GaN (gallium(III) nitride), Mo interstitial, spin state with total moment 0 μB for defect charge +4 and 1 μB for defect charge +3, metastable form of the defect at charge +3; DD-r2SCAN (remark: a lower electronic state was found; such barriers missed their lab check, and real ones can be far lower); Marcus barrier for electron capture in charge state +4: 0.46 eV; classical barrier to hole trapping by the defect in charge state +3, from configuration-coordinate curves: 0.00 eV; Marcus barrier height for hole trapping at the defect with charge +3: 0.00 eV
4H-carborundum, silicon divacancy, both on k sites of Si, spin moment 2 μB in charge state 0 and 3 μB in charge state -1; HISS (remark: the same atoms are lower as another defect; the spin is unsure; may be a broken-symmetry spin state; such barriers missed their lab check, and real ones can be far lower); Marcus barrier height for hole trapping at the defect with charge -1: 1.23 eV
monoclinic hafnium dioxide, Os-on-Hf substitution, net magnetization 2 μB (q = +2), 3 μB (q = +1); r²SCAN (remark: a lower electronic state was found; the carrier changes its orbital on the way; the host also self-traps holes; such barriers missed their lab check, and real ones can be far lower); Marcus barrier height for hole trapping at the defect with charge +1: 0.04 eV
bixbyite indium sesquioxide, Li-on-In substitution, In site type: 6 × O at mean 2.19 Å, spin polarization 1 μB at q = +1 and 0 μB at q = 0; DD-r2SCAN (remark: the same atoms are lower as another defect; the carrier changes its orbital on the way; the host also self-traps holes; such barriers missed their lab check, and real ones can be far lower); Marcus barrier height for hole trapping at the defect with charge 0: 0.00 eV
ordered Hf0.5Zr0.5O2 (space group Pc, #7), W-on-Hf substitution, net magnetization 2 μB (q = -2), 1 μB (q = -3); r²SCAN (remark: one charge is never the lowest (negative U); from an extrapolated curve; such barriers missed their lab check, and real ones can be far lower); Marcus barrier for electron capture in charge state -2: 0.14 eV
AlN (aluminium nitride), pair made of a Be-on-Al substitution and an Al vacancy, net magnetization 0 μB (q = -2), 1 μB (q = -3); DD-r2SCAN (remark: the spin is unsure; may be a broken-symmetry spin state; the pair isn't bound at some charges; such barriers missed their lab check, and real ones can be far lower); Marcus barrier height for hole trapping at the defect with charge -3: 1.91 eV
low quartz (silicon dioxide), pair made of a Hf-on-Si substitution and a H interstitial, net magnetization 0 μB (q = +1), 1 μB (q = 0); DD-r2SCAN (remark: one charge is never the lowest (negative U); such barriers missed their lab check, and real ones can be far lower); Marcus barrier for electron capture in charge state +1: 0.26 eV
alpha-aluminium oxide, P-on-O substitution, net magnetization 0 μB (q = +1), 1 μB (q = 0); r²SCAN (remark: a lower electronic state was found; other motions may carry the capture; such barriers missed their lab check, and real ones can be far lower); Marcus barrier height for hole trapping at the defect with charge 0: 0.01 eV